How well do first-principles methods describe YFe3CoB (P6/mmm)?

Net moment: calculated: r²SCAN 0 μB/atom | expt.: 1.02 μB (saturation moment per atom)